Calculations on a substrate-free ZrO$_2$ film with a thickness of 8 cation layers, cut parallel to the (111) plane of the polar Pca21 crystal (polar axis c, with 4 × (O replaced by 2 F) on each face per 46 Å² cell) with one-shot HSE06 on r2SCAN+rVV10 orbitals and geometries (remark: not checked against measurements; the k-mesh can miss a band edge) yield an ionisation energy of the positively polarised face of 8.14 eV, an IP (P⁻ surface) of 10.03 eV, an electron affinity (EA) on the face with positive polarisation charge of 3.90 eV, an electron affinity (negative polarization face) of 5.79 eV and a calculated E$_g$ (counting any surface states) of 4.24 eV. Calculations on an isolated slab with 5 metal-atom layers built from bulk P21/c Hf$_{0.5}$Zr$_{0.5}$O$_2$ in the (100) orientation (Hf and Zr in alternate planes, bare) with r2SCAN+rVV10 (remark: the same calculation in HSE06 missed its lab check; the k-mesh can miss a band edge) yield an ionization energy from the bulk VBM at the surface with the higher vacuum level of 7.83 eV and a bulk-referenced IP of the surface with the lower vacuum energy of 7.60 eV. With r2SCAN+rVV10, we obtain for a substrate-free HfO$_2$ film with a thickness of 2 cation layers, cut parallel to the (100) plane of the polar Pca21 crystal (polar axis c, in-plane lattice relaxed, with areas as cut, bare) (remark: not checked against measurements; the film left that phase as it relaxed, and what it became depends on the search; the k-mesh can miss a band edge) an IP (average of both sides) of 8.76 eV, an electron affinity χ (two-surface average) of 3.15 eV and a calculated E$_g$ (counting any surface states) of 5.61 eV.